Simulation summary

- hydroxylated α-Al2O3(1-102), with 4.1 terminal OH and 4.1 bridging OH per nm², after adsorbing 3.3 HF per nm², 1.22 nm² cell: r²SCAN+rVV10 (remark: from a provisional projection; the starting surface has a lower form) mean F-Al ICOHP for added fluorine bonded to 1 Al -6.30 eV, mean F-Al bond order (ICOBI) for added F bonded to 1 Al 0.45